Simulation summary

Li3P (Fm-3m) by DFT-PBE → directionally averaged hole effective mass (harmonic mean) 0.415 m0
cubic BAs, +1.5% biaxial strain in the (001) plane by DFT-PBE → directionally averaged hole effective mass (harmonic mean) 0.222 m0, energy difference ΔE with respect to the unstrained lattice 5.269 meV atom⁻¹, average in-plane normal stress (+ tensile, − compressive) 4.273 GPa
rock-salt NaI, at 2 GPa by DFT (LDA) → directionally averaged hole effective mass (harmonic mean) 0.645 m0
AlH3 (R-3c), at 5 GPa by DFT-PBE → directionally averaged hole effective mass (harmonic mean) 1.403 m0